Simulation summary

Compound	Symmetry	Functional	Formation energy [eV per atom]
Ca3 Ga4 Si2	C2/m, No. 12	PBEsol	-0.51
V3Se4Te2	P-6m2	rev-vdW-DF2	-0.54
Ag2 In1 Sb1 Se4	Ama2, No. 40	r2SCAN	-0.26
Cu2RhCo4Ni	P4/mmm	r2SCAN	0.09